{"formula": "tetragonal Na2Hg3PbBi4", "sg": "P4/mmm", "xc": "r2SCAN+rVV10, for the best-conducting or the mean polarisation", "energy of the first plasmon for the polarisation of highest conductivity or averaged over polarisations [eV]": 5.33}
{"formula": "tetragonal LiMg4Au5Ge5", "sg": "I-4", "case": "wavelength: 633, thickness: 10", "xc": "PBEsol, for the best-conducting or the mean polarisation", "energy of the first plasmon for the polarisation of highest conductivity or averaged over polarisations [eV]": 2.33}
{"formula": "cubic Y4PtTe3", "sg": "Pm-3m", "xc": "r2SCAN, for the best-conducting or the mean polarisation", "energy of the first plasmon for the polarisation of highest conductivity or averaged over polarisations [eV]": 15.57}
{"formula": "cubic ordered AuGa0.5Al1.5", "sg": "Pn-3m", "case": "wavelength: 633, thickness: 10", "xc": "PBEsol, for the best-conducting or the mean polarisation", "remark": "above a zero of ε1 at 1.89 eV that is too damped to count", "energy of the first plasmon for the polarisation of highest conductivity or averaged over polarisations [eV]": 15.78}